DFT results

Hg substituting for Al in TiNb2Ru4Al (R-3m) (1 in 4) was studied in N12, where its D(E) averaged from about 0.4 eV below to about 0.4 eV above E$_{F}$ equals 0.676 states/eV per atom.
Within r2SCAN, CrMo$_{2}$Au$_{12}$ (I4/m) is found to have an E$_{form}$ of 0.12 eV atom⁻¹.
Sc$_{8}$Ir$_{2}$CuAu$_{3}$In$_{2}$ (Pm) was studied in PBEsol, where its D(E) averaged from about 0.4 eV below to about 0.4 eV above E$_{F}$ equals 0.653 states/eV per atom, its frequency of the highest optical mode at Γ in the computed cell equals 263.5 1/cm and its excess enthalpy over a mechanical mixture of R$\bar{3}$m Sc$_{4}$IrCu$_{2}$In and R$\bar{3}$m Sc$_{4}$IrAu$_{2}$In equals 0.936 meV per atom.
BaAuSn (P$\bar{6}$m2) was studied in HSE06, where its calculated band-gap energy equals 0.00 eV.
Within PET-OMAD-S (machine-learned potential), Sr$_{2}$LaAl$_{2}$Ge$_{4}$ (C2/m) is found to have an isotropic aggregate V$_{S}$ of 2.467 km s⁻¹ and an elastic-constant Debye temperature T$_{D}$ of 286.5 K.
Within PBE0, Y substituting for La in Cs3LaI6 (P42/m) (1 in 4) is found to have a calculated widest band gap in the vicinity of the Fermi level of 4.982 eV and a calculated E$_{LUMO}$ − E$_{HOMO}$ of 4.982 eV.
HfZr$_{6}$In (P$\bar{6}$m2) was studied in LDA (remark: doubtful: it includes the strain energy of another functional's geometry), where its E$_{form}$ equals -0.09 eV atom⁻¹.
Ti$_{2}$N$_{2}$S (P6$_{3}$/mmc) was studied in revTPSS, where its D(E) averaged from about 0.4 eV below to about 0.4 eV above E$_{F}$ equals 0.054 states/eV per atom.
LiSb3O4Cl2 (Amm2) was studied in PBEsol+D3 (remark: doubtful: it includes the strain energy of another functional's geometry), where its E$_{form}$ equals -1.49 eV atom⁻¹.
SrScCuTe$_{3}$ (Cmcm) was studied in GAM (remark: doubtful: it includes the strain energy of another functional's geometry), where its E$_{form}$ equals -0.69 eV atom⁻¹.
Within optB88-vdW, Ba2GaSn6 (Fm-3m) (remark: doubtful: it includes the strain energy of another functional's geometry) is found to have an E$_{form}$ of -0.32 eV atom⁻¹.
Within r2SCAN, a neutral F monovacancy (V$_{\mathrm{F}}$) (site 5 of 6) in a sheet of CaSb$_{2}$F$_{12}$ (30-atom supercell) (remark: doubtful) is found to have an ionization energy of 8.16 eV.